Computed values

With PET-MAD-S 1.6+D3(BJ) (machine-learned potential), we obtain for LaHTeSe [Pm] a Hill-averaged shear modulus G_H of 17.06 GPa, an isotropic Young's modulus in the Voigt–Reuss–Hill (VRH) scheme of 44.80 GPa and a Hill-averaged Poisson ratio of 0.313.

With PBEsol, we obtain for Pd2Tl3 [P-3m1] an elastic modulus C33 of 153.8 GPa, an elastic modulus C44 of 27.51 GPa, a Hill-averaged Poisson ratio of 0.363, a longitudinal sound speed in the polycrystalline material of 3.019 km s⁻¹, an isotropic aggregate V_S of 1.401 km s⁻¹ and a Debye temperature (elastic) of 168.9 K.

Calculations on In2SbTe [P4/mmm] with WC yield a D(E) averaged from about 0.2 eV below to about 0.2 eV above E_F of 0.367 states/eV per atom and a ⟨v_F⟩ of 9.521 10⁵ m/s.

Calculations on IrSnTe4 [C2/m] with PET-OMAD-S (machine-learned potential) yield a volume per atom of 26.8 Å3/atom.